Simulation summary

Formula, Method, Enthalpy of mixing ΔH_mix with respect to pure Fd-3m germanium and Fd-3m carbon [meV/atom]
zincblende germanium carbide, DFT-r2SCAN, 326.6